DFT results

Calculations on N replacing O (3-fold site) in ferroelectric orthorhombic ZrO2 (on 1 of 16 sublattice sites) with HSE06@PBE yield a calculated energy of the lowest unoccupied state relative to the highest occupied state of 2.618 eV and a total magnetic moment per cell of 1 Bohr magnetons.
Calculations on C substituting for N (site 6 of 8) in Sn2GeSi3N8 (Pm) (12.5% C) with PBE0@PBE yield a calculated energy of the lowest unoccupied state relative to the highest occupied state of 2.146 eV, a total magnetic moment per cell of 1 Bohr magnetons and a largest atomic spin magnetic moment of 0.242 Bohr magnetons.
With HSEsol, we obtain for a neutral Na self-interstitial in Na2SeO4 (#70) (calculated in a cell of 28 atoms) a calculated energy of the lowest unoccupied state relative to the highest occupied state of 1.988 eV, a total magnetic moment per cell of 1 Bohr magnetons and a largest atomic spin magnetic moment of 0.298 Bohr magnetons.
Calculations on a neutral Sn interstitial in SnSiGe2 (P-4m2) (32-atom cell) with PBEsol0 yield a calculated energy of the lowest unoccupied state relative to the highest occupied state of 0.176 eV.
With r2SCAN+D3(BJ)-ATM, we obtain for a neutral W-site vacancy (site 2 of 2) in ordered Mo0.25W0.75S2 (#44) (calculated in a cell of 24 atoms) a calculated energy of the lowest unoccupied state relative to the highest occupied state of 0.125 eV.
With DFT (PBE), we obtain for InGaPAs (#8) a calculated energy of the lowest unoccupied state relative to the highest occupied state of 0.124 eV.
With DFT (PBEsol), we obtain for B3Al4NAs6 (#8) a calculated energy of the lowest unoccupied state relative to the highest occupied state of 0.000 eV.
Calculations on NbP (#109) with DFT (PBEsol) yield a calculated energy of the lowest unoccupied state relative to the highest occupied state of 0.031 eV.
With DFT (PBEsol), we obtain for YSc7N8 (#166) a calculated energy of the lowest unoccupied state relative to the highest occupied state of 0.000 eV.
With r2SCANh, we obtain for a neutral Se-on-W antisite in WMoSe2Te2 (P-6m2) (24-atom cell) a calculated energy of the lowest unoccupied state relative to the highest occupied state of 0.610 eV.
Calculations on As replacing Se (site 3 of 3) in In3GaTeSe3 (#156) (doped with 16.7% arsenic) with PBE+D4 yield a calculated energy of the lowest unoccupied state relative to the highest occupied state of 0.000 eV.
With DFT (PBE), we obtain for Pb3SnSeTe3 (#123) a calculated energy of the lowest unoccupied state relative to the highest occupied state of 0.044 eV.
With DFT-LDA, we obtain for Se substituting for S (next to 1 Sn and 2 Zr) in ZrSnS4 (P2/m) (1 in 16) a calculated energy of the lowest unoccupied state relative to the highest occupied state of 0.000 eV.
With PBEsol+U, we obtain for a neutral vanadium-site vacancy (site 1 of 2) in YInV2O8 (#82) (calculated in a cell of 24 atoms) a calculated energy of the lowest unoccupied state relative to the highest occupied state of 0.000 eV.
With HSE06 hybrid DFT, we obtain for RbAu (#221) a calculated energy of the lowest unoccupied state relative to the highest occupied state of 0.197 eV.
With HSE06@PBE, we obtain for O substituting for F (site 3 of 3) in CdMg3F8 (C2/m) (12.5% O) a calculated energy of the lowest unoccupied state relative to the highest occupied state of 3.638 eV, a total magnetic moment per cell of 1 Bohr magnetons and a largest atomic spin magnetic moment of 0.517 Bohr magnetons.
Calculations on a neutral H interstitial defect in W2SSeTe2 (#156) (calculated in a cell of 24 atoms) with rev-vdW-DF2 yield a calculated energy of the lowest unoccupied state relative to the highest occupied state of 0.000 eV.
Calculations on P replacing Se (next to 4 Hg) in Hg3Zn3S4Se2 (#156) (on 1 of 6 sublattice sites) with DFT (PBEsol) yield a calculated energy of the lowest unoccupied state relative to the highest occupied state of 0.000 eV.
Calculations on a neutral Ge antisite on the Si site (next to 4 Si) in ordered Si0.5Ge0.5 (#164) (32-atom simulation cell, -1.2% equibiaxial strain parallel to (0001)) with DFT (PBEsol) yield a calculated energy of the lowest unoccupied state relative to the highest occupied state of 0.017 eV.
With PBE+D3(BJ), we obtain for InTe (#160) (at a (0001) biaxial strain of +1.2%) a calculated energy of the lowest unoccupied state relative to the highest occupied state of 0.083 eV.
Calculations on I replacing Se (site 6 of 6) in WMoSe3Te (#156) (doped with 16.7% iodine) with HSE06 hybrid DFT yield a calculated energy of the lowest unoccupied state relative to the highest occupied state of 0.000 eV.
Calculations on a neutral Ga-on-In antisite (next to 1 P and 3 Sb) in InGaPSb (R3m) (32-atom cell) with DFT-LDA yield a calculated energy of the lowest unoccupied state relative to the highest occupied state of 0.000 eV.
Calculations on In replacing Cd (site 2 of 4) in ordered CdS0.75Se0.25 (#156) (doped with 25% indium) with WC yield a calculated energy of the lowest unoccupied state relative to the highest occupied state of 0.000 eV.
Calculations on Na2Ag2SeTe (#99) with DFT (PBE) yield a calculated energy of the lowest unoccupied state relative to the highest occupied state of 0.149 eV and a calculated widest gap in the density of states around E_F of 0.231 eV.
With r2SCAN meta-GGA, we obtain for Bi replacing S in SnGe2SSe2 (#156) (on 1 of 4 sublattice sites) a calculated energy of the lowest unoccupied state relative to the highest occupied state of 0.000 eV.
With PBE+D3(BJ), we obtain for As substituting for Te (site 5 of 5) in Bi2Sb4Te9 (P-3m1) (3.7% As) a calculated energy of the lowest unoccupied state relative to the highest occupied state of 0.000 eV and a calculated widest gap in the density of states around E_F of 0.256 eV.
With DFT (PBEsol), we obtain for Zn replacing In (site 1 of 2) in In2GaN3 (#156) (on 1 of 8 sublattice sites) a calculated energy of the lowest unoccupied state relative to the highest occupied state of 0.000 eV.
With DFT (PBEsol), we obtain for Sn replacing In in InSb (#119) (biaxial ε_∥ = +1% on (001), 25% Sn) a calculated energy of the lowest unoccupied state relative to the highest occupied state of 0.000 eV.
With r2SCAN meta-GGA, we obtain for TaNbAsP (#7) a calculated energy of the lowest unoccupied state relative to the highest occupied state of 0.000 eV.
With DFT (PBEsol), we obtain for N replacing O (next to 3 Mg and 1 Zn) in ordered Mg0.4Zn0.6O (#44) (doped with 10% nitrogen) a calculated energy of the lowest unoccupied state relative to the highest occupied state of 0.000 eV.
Calculations on a neutral Sb self-interstitial in GaAl5Sb6 (#156) (calculated in a cell of 36 atoms) with PBE+D3 yield a calculated energy of the lowest unoccupied state relative to the highest occupied state of 0.000 eV.
With DFT (PBEsol), we obtain for a neutral Sn interstitial in TiSnS3Se (P3m1) (24-atom cell) (remark: doubtful: the moment doesn't fit the electron count, so bands are partly filled on this k-mesh) a calculated energy of the lowest unoccupied state relative to the highest occupied state of 0.000 eV.